DFT results

compound & symmetry & case & theory & result \\
\hline
Zr3Se2 & I4/mmm, No. 139 & - & r2SCAN+SOC & electronic DOS in a window of about ±0.4 eV centered on the Fermi energy 0.417 states/eV per atom \\
ScFe2GeC & Cmcm, No. 63 & - & PBEsol+SOC & electronic DOS in a window of about ±0.4 eV centered on the Fermi energy 0.765 states/eV per atom; largest single-site spin moment (m_max) 0.769 μB; largest single-atom μ_orb (magnitude) 0.051 μB \\
Pd6AgAl2 & Fmmm & - & PBEsol & electronic DOS in a window of about ±0.4 eV centered on the Fermi energy 0.371 states/eV per atom; Voigt–Reuss–Hill shear modulus 51.22 GPa; Young's modulus (Voigt–Reuss–Hill average) 140.1 GPa; Voigt-Reuss-Hill Poisson ratio ν_VRH 0.368; polycrystalline longitudinal elastic wave velocity v_l 4.908 km s⁻¹; shear sound speed (polycrystalline) 2.243 km s⁻¹ \\
TaSi2 & P3112, No. 151 & vanadium atom occupying a silicon lattice site, on 1 of 18 sublattice sites & r²SCAN & electronic DOS in a window of about ±0.4 eV centered on the Fermi energy 0.323 states/eV per atom \\